With LAK on r2SCAN geometries, we obtain for a Zn atom (bonded to 4 O; 3.52 Å from the defect) at interstitial H (charge -1; as H on metal; nearest metals Ga at 1.6 Å, In at 2.1 Å, Zn at 2.6 Å, Zn at 3.2 Å and Zn at 3.3 Å) in non-crystalline InGaZnO4 formed by cooling at 3 kelvin per picosecond (remark: such values missed their lab check; a learned potential made the glass; usually not the lowest form at this charge; includes a lasting rearrangement of the glass) a quadrupole coupling C_Q of ⁶⁷Zn of -22.4 MHz.